crystal & theory & remark & reaction energy from total electronic energies [eV] & reaction free energy ΔG(T = 200 °C, pi = 1 bar for each gas) [eV] & reaction free energy ΔG(T = 300 °C, pi = 1 bar for each gas) [eV] & reaction free energy ΔG(T = 400 °C, pi = 1 bar for each gas) [eV] \\
\hline
the reaction WH2Cp2(g) + 13 O2(g) → W(s) + 10 CO2(g) + 6 H2O(g) & RPBE//rev-vdW-DF2 & this method missed its lab check, putting depositions too far uphill & -54.70 & -55.34 & -55.58 & -55.83 \\